Calculated properties

GeSi₂ (C2/m) / GGA-PBEsol / volume 20.9 Å³/atom
GeSi2O6 (C2) / GGA-PBE / mean electron mass 0.54 m_e